DFT results

Within r²SCAN, vanadium diffusion via vacancies in IrAl (Pm-3m) (on the Al sublattice, in a pair with one Al vacancy) (remark: not checked against measurements; the ideal crystal is unstable in this method) is found to have a binding energy of the solute–vacancy pair (positive values mean binding) of 0.00 eV.